Simulation summary

[GGA-PBE] CuIrAl (space group Pmmm), neutral Al vacancy, 24-atom cell, from the pure elements (remark: doubtful: it includes the strain energy of another functional's geometry): formation energy = 3.2 eV
[GGA-PBE] Cs2BiSbO4 (space group C2): enthalpy of formation = -1.4 eV/atom
[GGA-PBE] ScSbSe2Te, sheet (remark: doubtful): ionisation energy = 6.1 eV
[GGA-PBEsol] NaSnN (space group P63mc): calculated widest DOS gap near the Fermi level EF = 1.054 eV, calculated gap between the highest occupied and lowest unoccupied levels = 1.054 eV
[GGA-PBEsol] VNbS4(010) surface (space group Cmmm), 4.1-Å-thick slab: ⟨dNN⟩ = 2.325 Å, slab thickness between the outermost nuclei = 3.518 Å, minimum interatomic distance = 2.266 Å
[PET-OMAD-S (machine-learned potential)] CsInI2 (space group P-3m1), (10-10) surface, 13.4 Å film: specific surface energy = 0.1 J/m^2
[PET-OMAD-S (machine-learned potential)] AgCu2Sn(100) surface (space group Pmn2_1), 4.4-Å-thick slab: specific surface energy = 0.9 J/m^2
[GGA-PBE] In7P5As2 (space group R3m): enthalpy of formation = -0.2 eV/atom
[r2SCAN meta-GGA] Zr2Ta5C7 (space group P-1): electronic density of states near the Fermi level (within about 0.4 eV) = 0.280 states/eV per atom
[PET-OMat-S (machine-learned potential)] WNb(010) surface (space group Cmmm), 4.6-Å-thick slab: specific surface energy = 2.5 J/m^2
[GGA-PBE] ScNbB2(100) surface (space group Pmn2_1), 7.9-Å-thick slab: vacuum work function = 3.5 eV
[GGA-PBE] NbVO5 (space group Cm), (010) surface, 3.7 Å film: E_vac − E_CBM = 4.6 eV